First-principles data

| Compound | Case | Theory | Remark | Maximum Gibbs energy rise from the reactants or any minimum to a later transition state at 25 °C [kJ mol⁻¹] |
|---|---|---|---|---|
| scission of the silicon–oxygen bond in SiF3-OGe(OH)3 (a molecular model for the oxide of SiGe) by HF in water | 3 further explicit waters, etchant at 1 mol/L, an alternative to the lowest path found, associative path | ωB97M-V/C-PCM//B3LYP-D4 | this method missed its lab check; the vibrations don't confirm a saddle | 42.5 |